DFT results

GGA-PBEsol predicts that Rb$_{2}$AgBiCl$_{6}$ (rubidium silver bismuth chloride) (Fm$\bar{3}$m, no. 225) has a lowest optical phonon frequency at Γ (imaginary shown as negative) of -51.24 cm⁻¹.

PET-OMat-S (machine-learned potential) predicts that BeZn$_{4}$S$_{3}$Te$_{2}$ (R3m, no. 160) has a lowest optical phonon frequency at Γ (imaginary shown as negative) of 32.49 cm⁻¹.

GGA-PBEsol predicts that YZrInGa (P4mm, no. 99) has a lowest optical phonon frequency at Γ (imaginary shown as negative) of 97.70 cm⁻¹.

GGA-PBEsol predicts that Ca$_{2}$Sc$_{3}$GaTe$_{8}$ (Pm, no. 6) has a lowest optical phonon frequency at Γ (imaginary shown as negative) of -33.75 cm⁻¹.

rVV10 gives 6H-cadmium diiodide (P3m1, no. 156) a lowest optical phonon frequency at Γ (imaginary shown as negative) of 15.34 cm⁻¹.

GGA-PBEsol predicts that Cd$_{2}$HgZnSTe$_{3}$ (Amm2, no. 38) has a lowest optical phonon frequency at Γ (imaginary shown as negative) of 12.47 cm⁻¹.

HSE06 hybrid DFT predicts that MgAl$_{3}$ (I4/mmm, no. 139) (at the lattice parameters of VAl$_{3}$) has a lowest optical phonon frequency at Γ (imaginary shown as negative) of 232.6 cm⁻¹.

HSE06 hybrid DFT predicts that Cu$_{2}$Si (Fm$\bar{3}$m, no. 225) (at the lattice parameters of Cu$_{2}$Ge) has a lowest optical phonon frequency at Γ (imaginary shown as negative) of 125.5 cm⁻¹.

r2SCAN meta-GGA predicts that SiO$_{2}$ (silicon(IV) oxide) (C222$_{1}$, no. 20) (under +2.4% shear between [100] and [010]) has a lowest optical phonon frequency at Γ (imaginary shown as negative) of 53.50 cm⁻¹, a mean electronic dielectric constant ε$_{∞}$ of 2.154 and a static refractive index n(0) averaged over directions of 1.468. Experimentally, unstrained SiO2 (amorphous) has an electronic permittivity of 2.15 (high-frequency dielectric constant). Experimentally, unstrained SiO2 (quartz, P3121) has a refractive index of 1.555 (average index).

r2SCAN meta-GGA gives In$_{3}$AlAs$_{2}$Sb$_{2}$ (Cmm2, no. 35) (uniaxial strain ∥ [010]: +1%, transverse dimensions constant) a lowest optical phonon frequency at Γ (imaginary shown as negative) of 46.78 cm⁻¹.

GGA-PBEsol predicts that Fr$_{3}$LuF$_{6}$ (I4/m, no. 87) has a lowest optical phonon frequency at Γ (imaginary shown as negative) of -27.39 cm⁻¹, a mean electronic dielectric constant ε$_{∞}$ of 2.445, a static refractive index n(0) averaged over directions of 1.564 and a double refraction (n$_{e}$ − n$_{o}$) of 0.016.

GGA-PBEsol gives PbSr$_{3}$S$_{4}$ (P4/mmm, no. 123) a lowest optical phonon frequency at Γ (imaginary shown as negative) of 41.65 cm⁻¹, a mean electronic dielectric constant ε$_{∞}$ of 7.064 and a static refractive index n(0) averaged over directions of 2.658.